Compound & Space group & Case & Method & Result \\
\hline
MgHfPd2 & P63/mmc & Au substituting for Pd, 1 in 16 & r2SCAN meta-GGA & density of states within about 0.4 eV of the Fermi level 0.567 states/eV per atom \\
Ta$_{4}$Mn$_{5}$Al & P4/mmm, no. 123 & neutral Al vacancy, supercell of 40 atoms & GGA-PBEsol & density of states within about 0.4 eV of the Fermi level 0.666 states/eV per atom; spin polarisation near the Fermi level -37.61 %; largest spin moment on one atom 1.304 μB \\
Ti4GeSi & P4/mcc & - & optB86b-vdW & density of states within about 0.4 eV of the Fermi level 0.677 states/eV per atom \\
Zr$_{3}$CoAl$_{3}$Sn$_{2}$ & P31m, no. 157 & - & DFT-LDA & density of states within about 0.4 eV of the Fermi level 0.601 states/eV per atom; spin polarisation near the Fermi level -2.09 %; largest spin moment on one atom 0.613 μB \\
Mo$_{2}$Ga$_{2}$C & P6$_{3}$/mmc, no. 194 & - & GAM & density of states within about 0.4 eV of the Fermi level 0.389 states/eV per atom; shear modulus (Hill average) 73.20 GPa; Young's modulus (Hill average) 188.8 GPa; elastic constant C11 252.8 GPa; elastic constant C12 42.11 GPa; elastic constant C13 113.1 GPa \\
face-centered cubic Rh & - & substitutional Co, site fraction 1/27 & vdW-DF-C09 & density of states within about 0.4 eV of the Fermi level 1.452 states/eV per atom; spin polarisation near the Fermi level 1.65 %; net spin moment of the cell 1.745 μB; largest spin moment on one atom 1.333 μB \\
Mg$_{2}$AuAg & P4/mmm, no. 123 & neutral Mg vacancy, supercell of 32 atoms & r2SCAN meta-GGA & density of states within about 0.4 eV of the Fermi level 0.272 states/eV per atom \\
ThOs2 & Fd-3m & Fe substituting for Os, 1 in 16 & r2SCAN meta-GGA & density of states within about 0.4 eV of the Fermi level 0.923 states/eV per atom; spin polarisation near the Fermi level -3.12 %; net spin moment of the cell 2.076 μB; largest spin moment on one atom 2.830 μB \\
Ca$_{3}$Cu$_{8}$Ga$_{3}$ & P$\bar{1}$, no. 2 & neutral Ca vacancy (4-fold site), supercell of 28 atoms & MS-PBEl & density of states within about 0.4 eV of the Fermi level 0.408 states/eV per atom \\
Nb$_{5}$Te$_{4}$ & I4/m, no. 87 & Sn substituting for Nb (12-fold site), site fraction 1/15 & WC & density of states within about 0.4 eV of the Fermi level 0.608 states/eV per atom \\
Ba3AlO5 & I4/mcm & Cd substituting for Al, 1 in 8 & r2SCAN+SOC & density of states within about 0.4 eV of the Fermi level 0.829 states/eV per atom \\
VMoO5 & P4/n & La substituting for Mo, 1 in 4 & HSE06 hybrid DFT & density of states within about 0.4 eV of the Fermi level 0.087 states/eV per atom; spin polarisation near the Fermi level 85.30 %; net spin moment of the cell 1 μB; largest spin moment on one atom 0.156 μB \\